First-principles data

Calculations on the band of the antisymmetric deformation of SiH3 bonded to Si (2 modes per cell) at the reacting site after the step SiH4(g) → SiH3* + H* (at an adatom and the nearest rest atom (bare Si and bare Si)) on clean Si(111)-2×2 with adatoms (cell area 1.5 nm²) with rev-vdW-DF2 (remark: the product may have lower forms) yield an intensity-weighted mean harmonic frequency of 901 cm^-1. Calculations on the band of the bend of OH bonded to Si (mixed with the motion of the slab's own bonds; Si-O stretch of OH bonded to Si; the 3rd highest in wavenumber of 4 such; one mode per cell) at the reacting site before the step O-H* + SiMe3(NMe2) → O-SiMe2(NMe2)* + CH4 on amorphous SiO$_2$ with 4.1 OH/nm² (cell area 1.5 nm²) with rev-vdW-DF2 (remark: such values missed their lab check in r2SCAN+rVV10; one small patch, and a learned potential made the glass; less sure, as it couples to atoms that were held) yield a band position (harmonic approximation) of 851 cm^-1. With r2SCAN+rVV10, we obtain for a gain peak (mostly the N-H stretch of hydrogen-bonded NH bonded to two Si; the lower in wavenumber of 2 such) in the infrared difference spectrum (after less before, reacting groups only, field normal to the surface, 20 cm-1 line width) of the step N-H* + Si(nPr)Cl3 → N-Si(nPr)Cl2* + HCl on β-Si3N4(0001) with 6.0 NH2 and 6.0 NH per nm² (1.5 nm² cell) (remark: such values missed their lab check in r2SCAN+rVV10; the product may have lower forms) a band position (harmonic approximation) of 3042 cm^-1. Calculations on Ba on Hf's site next to interstitial H in monoclinic HfO2 [P21/c] (charge -1, C1 symmetry, local vibrational mode: the 2nd highest of 2, a bend or wag of H across its bond to O) with RPBE at r2SCAN's lattice yield a harmonic wavenumber ν̃ of 902 cm^-1.